At the RPBE on rescaled r²SCAN geometries level, Cl migration by the interstitial mechanism in NiAl (space group Pm-3m) (remark: not checked against measurements; the small cell strains the interstitial, raising its energy; the small cell strains the saddle, raising its energy) shows a migration energy for three-dimensional diffusion excluding zero-point energy of 0.26 eV and an energy barrier to diffusion in 3D with zero-point vibrational energy from r2SCAN of 0.24 eV.

According to r2SCAN meta-GGA, H migration by the interstitial mechanism in TaN (space group P-62m) (remark: not checked against measurements) has a migration energy for three-dimensional diffusion excluding zero-point energy of 3.07 eV and a ZPE-corrected migration barrier for 3D diffusion of 3.12 eV.